DFT results

Within SOGGA, IrGaS (Pmn2$_{1}$) is found to have an orientationally averaged effective hole mass (harmonic average) of 0.309 mₑ, a Voigt–Reuss–Hill shear modulus of 92.50 GPa, a Young's modulus E in the Hill approximation of 232.8 GPa, a polycrystalline Poisson's ratio ν (Hill average) of 0.258 and a longitudinal acoustic velocity (polycrystalline average) of 5.240 km/s.
Within DFT-PBEsol, Zn$_{2}$SnSiSbAs$_{3}$ (P1) (remark: doubtful: the gap is so narrow that the bands may be inverted) is found to have an orientationally averaged effective hole mass (harmonic average) of 0.070 mₑ.
Within DFT-PBEsol, MgHg3S4 (P-43m) is found to have an orientationally averaged effective hole mass (harmonic average) of 0.156 mₑ, a Voigt–Reuss–Hill shear modulus of 16.03 GPa, a Young's modulus E in the Hill approximation of 44.12 GPa, an elastic stiffness constant C$_{11}$ of 70.98 GPa and an elastic stiffness constant C$_{12}$ of 53.60 GPa.
YSc$_{2}$In$_{3}$Te$_{4}$S$_{2}$ (C2) was studied in HLE17, where its orientationally averaged effective hole mass (harmonic average) equals 0.429 mₑ.